{"compound": "[Y(C2H7O7P2)(H2O)6]2+ in water", "system": "square antiprismatic, singlet, ligand bound by 2 phosphoryl O, protonated at alcohol O and phosphoryl O ×3; ligand, in any protonation state: 1-hydroxyethane-1,1-diphosphonate", "method": "B3LYP-D4/C-PCM with no outer waters", "highest vibrational wavenumber in the harmonic approximation [cm⁻¹]": 3836}
{"compound": "a-InGaO (In:Ga = 1:5)", "system": "Ga atom (bonded to 4 O; 4.00 Å from the defect) at an O vacancy (charge +2; the missing O was bonded to 3 Ga; nearest metals Ga at 1.4 Å, Ga at 2.2 Å, Ga at 2.4 Å, Ga at 3.4 Å and Ga at 3.5 Å)", "method": "r²SCAN", "remark": "not checked against measurements; a learned potential made the glass; the structure isn't a minimum in HSE06; includes a lasting rearrangement of the glass; without the cell's charged background, about 0.2 eV higher per unit of positive charge; with the core hole its sign may differ", "initial-state gallium 1s core-electron binding energy minus its mean value in the film without defects [eV]": 0.22, "initial-state chemical shift of the Ga 1s XPS binding energy from the same atom's defect-free value [eV]": 0.02}
{"compound": "amorphous oxide with a metal composition of In:Ga:Zn = 1:2:1", "system": "O atom (bonded to 1 In, 1 Ga and 1 Zn; 3.54 Å from the defect) at an O vacancy (charge +2; the missing O was bonded to 2 Ga and 1 Zn; nearest metals Zn at 2.1 Å, Ga at 2.3 Å, Ga at 2.9 Å, Ga at 3.0 Å and Zn at 3.7 Å)", "method": "LAK on r2SCAN geometries", "remark": "such values missed their lab check; a learned potential made the glass", "C_Q (e²qQ/h) of ¹⁷O [MHz]": 4.94}
{"compound": "a-GaZnO (Ga:Zn = 1:1)", "system": "O atom (bonded to 2 Ga and 1 Zn; 3.61 Å from the defect) at interstitial H (charge -1; as H on metal; nearest metals Zn at 1.6 Å, Zn at 1.8 Å, Ga at 2.8 Å, Zn at 2.9 Å and Zn at 2.9 Å)", "method": "HSE06 on r2SCAN geometries", "remark": "such values missed their lab check; a learned potential made the glass; usually not the lowest form at this charge", "C_Q (e²qQ/h) of ¹⁷O [MHz]": 4.19}
{"compound": "reactant complex of the gas-phase protolysis Ir(hfac)(CO)2 + N2H4 → Ir(NH2NH)(CO)2 + Hhfac", "system": "singlet; Hhfac: hexafluoroacetylacetone (enol), hfac: hexafluoroacetylacetonate", "method": "ωB97X-D3(BJ)", "molar entropy at 298 K and 1 bar referenced to the isolated reactants [J/(mol K)]": -151.4, "sum of Hirshfeld atomic charges Σq over the fragment from reactant 1 [e]": -0.29}
{"compound": "Cl2 adsorbed on the clean GaAs(110) surface", "system": "molecular adsorption, coverage 0.74 nm⁻²", "method": "r2SCAN+rVV10", "remark": "at best metastable, as a reacted form is lower in r2SCAN+rVV10", "Q_Bader(adsorbate), net [e]": -0.50, "ΔE_vac on adsorption [eV]": 0.50}
{"compound": "rutile germanium dioxide", "system": "technetium at the germanium position, charge 0, spin 3/2, about D2h symmetry, nucleus: Ge with 6 O at 1.88 to 1.90 Å, 3.45 Å from the atom with the most spin, mean of 4 alike", "method": "HSE", "remark": "the isotropic part lacks core polarization", "germanium-73 hyperfine tensor eigenvalue closest to zero [MHz]": -1.91, "intermediate-magnitude principal value of the ⁷³Ge hyperfine tensor [MHz]": -1.91, "principal ⁷³Ge HFCC of greatest magnitude [MHz]": -2.31}
{"compound": "the gas-phase dissociation WO2(OtBu)2 → WO(OtBu)2 + O", "method": "r2SCAN-D4//ωB97X-D3(BJ)", "remark": "not checked against measurements", "bond dissociation energy (BDE) at 0 K [eV]": 7.32}